Calculated properties

| formula | symmetry | case | method | remark | result |
|---|---|---|---|---|---|
| YF3 (bulk) | Pnma | etch reaction YF3(s) + 2 C2H6(g) → YF(C2H5)2(g) + 2 HF(g) | HSE06-D3(BJ)//r2SCAN+rVV10 | only r2SCAN+rVV10 has a lab check's verdict | overall reaction energy per atom removed 9.75 eV |
| α-In2Se3-structured Ga2Se3 single layer | - | with +2% biaxial strain applied, after relaxing an initially polar structure, 4-fold metal sites below 6-fold metal sites | HSE06 on r2SCAN+rVV10 geometries | not checked against measurements; another form is lower than the polar one | out-of-plane 2D polarisation (positive upwards) -11.23 pC/m; vacuum-to-vacuum electrostatic potential step (top minus bottom) -1.268 V |
| zinc incorporated at one Si lattice site 4.4 Å beneath the Si-terminated (112) surface of MoSi2 (tetragonal) | - | - | rev-vdW-DF2 | this method missed its lab check on pure metals | formation energy of substitutional Zn on the Si site (referenced to the elemental solids) 1.18 eV |
| a-InGaZnO4 at a low density of 4.75 g/cm³ | - | O atom (bonded to 1 In and 2 Zn; 2.65 Å from the defect) at an O vacancy holding two H (charge +2; as one H on metal and a hydroxyl; the missing O was bonded to 2 In and 1 Zn; nearest metals In at 2.0 Å, Zn at 2.5 Å, Zn at 2.8 Å, Zn at 3.7 Å and Ga at 4.0 Å) | r²SCAN | not checked against measurements; a learned potential made the glass; includes a lasting rearrangement of the glass; without the cell's charged background, about 0.2 eV higher per unit of positive charge; with the core hole its sign may differ | O 1s BE shift (initial state only) vs. mean O BE of the defect-free film 0.30 eV; initial-state oxygen 1s core-electron binding energy minus that of the same atom without the defect 0.74 eV |
| otherwise Cl-covered Si(001) with a (2×1) reconstruction | - | reaction Si4H10(g) → Si2H5* + Si2H5* (dissociative adsorption) at the two atoms of one dimer (bare Si and bare Si), 2.36 nm² supercell | HSE06-D3(BJ)//r2SCAN+rVV10 with a ωB97M-V cluster correction | not checked against measurements | E_ads of the unreacted molecule (negative = bound) -1.05 eV; reaction energy with the separated reactants as the zero of energy, to the product -2.86 eV |
| surface-fluorinated monoclinic ZrO2(-111) (F coverage: 18.0 atoms/nm²) | - | reaction Zr(OCH3)2* + F* + CH3OH(g) → Zr(OCH3)3* + HF(g) at a top Zr atom (originally bonded to already come out onto the surface, 6.4 Å from its site, and has 6 F), rebuilt surface structure, A_cell = 1.33 nm² | rev-vdW-DF2//r2SCAN+rVV10 | not checked against measurements; includes a rearrangement of the surface; the surface has many rebuilt forms, and lower ones may exist; the surface is metastable, as it has a lower form | reaction energy of ligand uptake 0.21 eV |
| OH-terminated amorphous Ta2O5 (4.7 OH nm⁻²) | - | band of the bend of OH bonded to Ta (the 2nd highest in wavenumber of 3 such; 2 modes per cell), 1.3 nm² surface cell | r2SCAN+rVV10 | such values missed their lab check in r2SCAN+rVV10; one small patch, and a learned potential made the glass | lowest harmonic normal-mode frequency within the band 606 cm-1; highest harmonic normal-mode frequency within the band 620 cm-1; harmonic frequency (E ⊥ surface) 607 cm-1; infrared absorption wavenumber (harmonic approx., in-plane field) 616 cm-1 |
| Ta3Ru5B2 | P4/mbm | r2SCAN structure | r2SCAN + SOC | - | ballistic conductance per unit area across the (001) plane 0.342 ×10¹⁵ S/m²; ballistic conductance per unit area across the (100) plane 0.0516 ×10¹⁵ S/m²; ballistic conductance per unit area across the (110) plane 0.0572 ×10¹⁵ S/m²; ballistic conductance per unit area across the (101) plane 0.326 ×10¹⁵ S/m²; ballistic conductance per unit area across the (111) plane 0.312 ×10¹⁵ S/m² |
| boron-doped AlN, rocksalt phase, doping level 20.8% of cation sites | - | fully relaxed Al38B10N48 supercell, one special quasi-random structure | GGA-PBEsol | the same calculation in r2SCAN+rVV10 missed its lab check | energy relative to the wurtzite phase 398.6 meV per formula unit |
| the gas-phase reaction HfCp2Cl2 + cyclo[NHSiH2NHSiH2] → Hf(NHSiH2NHSiH2Cl)Cp2Cl | - | second reactant: a molecular model of a silazane ring of two Si; surface modeled: silicon nitride | ωB97X-D3(BJ) | - | interatomic distance of the former Hf–Cl bond in the product 4.30 angstrom; Mayer bond order (MBO) of the cleaved Hf–Cl bond in the product 0.03; r(Hf–N) for the bond formed in the product 2.09 angstrom; Mayer's bond order for the new hafnium-nitrogen bond in the reaction product 0.97; r(Si–Cl) for the bond formed in the product 2.08 angstrom; Mayer's bond order for the new silicon-chlorine bond in the reaction product 1.06 |
| hydroxylated m-ZrO2(-111) slab carrying 4.5 bridging OH per nm² | - | reaction O-H* + Mo(NMe2)4 → O-Mo(NMe2)3* + HNMe2 (Mo(NMe2)4 = tetrakis(dimethylamido)molybdenum), surface cell area 1.33 nm² | r2SCAN+rVV10 | - | final-state (FS) bond length of the new Mo–O bond 1.94 angstrom |
| H–Cs pair (neutral atoms, isolated) | - | zero of energy at infinitely separated atoms, lowest electronic state obtained | scalar-relativistic MP2 | not checked against measurements | interaction energy at a separation of 1.3 Å 5.614 eV; interaction energy at a separation of 1.4 Å 3.675 eV; interaction energy at a separation of 1.5 Å 2.247 eV; interaction energy at a separation of 1.6 Å 1.175 eV; interaction energy at a separation of 1.8 Å -0.245 eV; interaction energy at a separation of 2 Å -1.033 eV |